Calculated properties

orthorhombic Ga2In2Zn4SrBa (Amm2) was studied in HISS, where its cell volume per atom equals 23.3 A^3/atom.

Within HISS, orthorhombic Ru2W3Ta (Cmm2) is found to have a calculated band-gap energy of 0.00 eV.

tetragonal K2RbTeF (P4/mmm) was studied in DFT (PBEsol), where its cell volume per atom equals 30.0 A^3/atom.

monoclinic ZrCu2SeS2 (Cm) was studied in HSE06 hybrid DFT, where its formation energy from the elements equals -1.01 eV per atom.

orthorhombic Ti2HfN2 (Immm) (pressure: 2.5 GPa) was studied in HISS, where its average DOS within approximately ±0.2 eV of the Fermi level equals 0.262 states/eV per atom.

Within HSE03, Cu3Se2 (R32) (on the lattice of Pd3Se2) is found to have a calculated band-gap energy of 0.00 eV.

body-centered cubic Au was studied in HSE06 hybrid DFT, where its average DOS within approximately ±0.4 eV of the Fermi level equals 0.236 states/eV per atom.

cubic Ir4YCa (F-43m) (+3% (001) biaxial strain, out-of-plane dimension fixed) was studied in OFR2, where its average DOS within approximately ±0.2 eV of the Fermi level equals 0.915 states/eV per atom, its strain energy E_s equals 39.41 meV per atom and its average in-plane stress (tensile positive) equals 11.42 GPa.

orthorhombic Al2La3 (Immm) (in the La3In2 lattice) was studied in LAK, where its calculated band-gap energy equals 0.00 eV.

hexagonal SnNi (P63/mmc) (in the PtSn lattice) was studied in BLYP, where its average DOS within approximately ±0.2 eV of the Fermi level equals 0.831 states/eV per atom, its mean carrier speed at the Fermi energy equals 4.897 10⁵ m/s and its highest spin moment of any atom equals 0.000 μB.

Within MACE-MPA-0 (machine-learned potential), triclinic V5NbHf2S12 (P1) (biaxial ε_∥ = +3.6%, (001) plane) (remark: without LO-TO splitting) is found to have a highest optical phonon frequency at Γ of 379 1/cm.

Within r2SCAN meta-GGA, NaSr2InI6 (R3) is found to have an orientationally averaged electronic relative permittivity ε_r,∞ of 3.545, a static refractive index n(0) averaged over directions of 1.883 and an optical anisotropy Δn (n_e − n_o) of -0.017.